rev-vdW-DF2//r2SCAN+rVV10 gives the reaction Zr* + 4 F* + 4 SiI4(g) → Zr vacancy + ZrI4(g) + 4 SiFI3(g) at a top Zr atom (originally bonded to 6 F) on (-111)-oriented β-ZrF4 surface (surface unit cell of 1.80 nm²) (remark: r2SCAN+rVV10 missed its lab check on which materials etch) an overall reaction energy per atom removed of 1.34 eV.

ωB97M-V//r2SCAN+rVV10 gives the reaction La* + 3 Cl* + 2 Htfac(g) → La vacancy + LaCl(tfac)2(g) + 2 HCl(g) (tfac = trifluoroacetylacetonate) at a top La atom (originally bonded to 8 Cl) on (10-10) surface of LaCl3 (surface unit cell of 1.96 nm²) (remark: r2SCAN+rVV10 missed its lab check on which materials etch) an overall reaction energy per atom removed of 4.33 eV.

rev-vdW-DF2//r2SCAN+rVV10 predicts that the reaction Al* + 3 F* + THF(g) → Al vacancy + AlF3(THF)(g) at a top Al atom (originally bonded to 6 F) on (01-12) surface of α-AlF3 at its hexacoordinate site (surface unit cell of 1.92 nm²) (remark: not checked against measurements) has an overall reaction energy per atom removed of 3.21 eV.

HSE06-D3(BJ)//r2SCAN+rVV10 predicts that the reaction Zr* + 4 F* + 2 CO(g) → Zr vacancy + ZrF4(CO)2(g) at a top Zr atom (originally bonded to 6 F; already out on the surface, 6.4 Å from its lattice site) on fluorinated m-ZrO2(-111) with 18.0 F/nm² (rebuilt surface structure, A_cell = 1.33 nm²) (remark: not checked against measurements; the surface has many rebuilt forms, and lower ones may exist; the surface is metastable, as it has a lower form) has an overall reaction energy per atom removed of 1.93 eV.

HSE06-D3(BJ)//r2SCAN+rVV10 gives the reaction Ti* + 4 F* + 3 Ga(NMe2)3(g) → Ti vacancy + TiF(NMe2)3(g) + 3 GaF(NMe2)2(g) at a top Ti atom (originally bonded to 4 O and 2 F) on fluorinated anatase TiO2(101), with 10.3 F per nm² (surface unit cell of 1.16 nm²) (remark: r2SCAN+rVV10 missed its lab check on which materials etch) an overall reaction energy per atom removed of 4.24 eV.

ωB97M-V//r2SCAN+rVV10 gives the reaction Sn* + 4 F* + 2 SiI4(g) → Sn vacancy + SnF2I2(g) + 2 SiFI3(g) at a top Sn atom (originally bonded to 5 O and 1 F) on fluorinated rutile SnO2(110), with 9.3 F per nm² (1.29 nm² cell) (remark: r2SCAN+rVV10 missed its lab check on which materials etch; sensitive to the slab's thickness) an overall reaction energy per atom removed of 3.43 eV.

rev-vdW-DF2//r2SCAN+rVV10 gives the reaction Sn* + 4 F* + Hacnac(g) → Sn vacancy + SnF3(acnac)(g) + HF(g) (acnac = 4-iminopent-2-en-2-olate) at a top Sn atom (originally bonded to 6 F) on (001) surface of SnF4 (surface unit cell of 1.65 nm²) (remark: r2SCAN+rVV10 missed its lab check on which materials etch) an overall reaction energy per atom removed of 2.72 eV.

rev-vdW-DF2//r2SCAN+rVV10 predicts that the etch reaction CdF2(s) + HNMe2(g) → CdF(NMe2)(g) + HF(g) of CdF2 bulk phase in Fm-3m (remark: only r2SCAN+rVV10 has a lab check's verdict) has an overall reaction energy per atom removed of 3.04 eV.

rev-vdW-DF2//r2SCAN+rVV10 predicts that the etch reaction CuBr(s) + pyridine(g) → CuBr(py)(g) (py = pyridine) of bulk CuBr in F-43m (remark: only r2SCAN+rVV10 has a lab check's verdict) has an overall reaction energy per atom removed of 0.17 eV.

rev-vdW-DF2//r2SCAN+rVV10 predicts that the reaction Sr* + 2 F* + en(g) → Sr vacancy + SrF2(en)(g) (en = ethylenediamine) at a top Sr atom (originally bonded to 7 F) on (111) surface of SrF2 (surface unit cell of 1.29 nm²) (remark: not checked against measurements) has an overall reaction energy per atom removed of 4.87 eV.

RPBE//r2SCAN+rVV10 gives the reaction La* + 3 F* + 2 PEt3(g) → La vacancy + LaF3(PEt3)2(g) at a top La atom (originally bonded to 9 F) on (0001) surface of LaF3 (surface unit cell of 1.33 nm²) (remark: not checked against measurements) an overall reaction energy per atom removed of 2.21 eV.

r2SCAN+rVV10 predicts that the reaction Li* + F* + 2 CH3CN(g) → Li vacancy + LiF(CH3CN)2(g) at a top Li atom (originally bonded to 5 F) on (100) surface of LiF (surface unit cell of 1.18 nm²) (remark: not checked against measurements) has an overall reaction energy per atom removed of 2.66 eV.

r2SCAN+rVV10 gives the reaction Al* + 3 F* + H2O(g) → Al vacancy + AlF2(OH)(g) + HF(g) at a top Al atom (originally bonded to 3 F and 3 O) on fluorinated α-Al2O3(0001), with 10.2 F per nm² (in a rebuilt form of the surface, 1.37 nm² cell) (remark: this method missed its lab check on which materials etch; the surface has many rebuilt forms, and lower ones may exist) an overall reaction energy per atom removed of 5.25 eV.

r2SCAN+rVV10 gives the reaction Cr* + 3 F* + 2 HCl(g) → Cr vacancy + CrFCl2(g) + 2 HF(g) at a top Cr atom (originally bonded to 5 F) on (01-12) CrF3 at the fivefold site (surface unit cell of 1.27 nm²) (remark: this method missed its lab check on which materials etch; includes a rearrangement of the surface) an overall reaction energy per atom removed of 6.01 eV.

rev-vdW-DF2//r2SCAN+rVV10 gives the reaction Cu* + Cl* + Hacac(g) → Cu vacancy + Cu(acac)(g) + HCl(g) at a top Cu atom (originally bonded to 3 Cl) on CuCl(110) (1.60 nm² cell) (remark: r2SCAN+rVV10 missed its lab check on which materials etch; the whole slab distorted, so it may not be the real surface) an overall reaction energy per atom removed of 2.72 eV.

HSE06-D3(BJ)//r2SCAN+rVV10 gives the reaction Zn* + 2 F* + CH3OH(g) → ZnF(OCH3)(g) + HF(g) at the added Zn atom (originally bonded to 5 F) on ZnF2(110) with a single extra ZnF2 formula unit (surface unit cell of 1.65 nm²) (remark: r2SCAN+rVV10 missed its lab check on which materials etch) an overall reaction energy per atom removed of 2.52 eV.

HSE06-D3(BJ)//r2SCAN+rVV10 predicts that the etch reaction PbF2(s) + HCl(g) → PbFCl(g) + HF(g) of PbF2 bulk phase in Fm-3m (remark: only r2SCAN+rVV10 has a lab check's verdict) has an overall reaction energy per atom removed of 1.99 eV.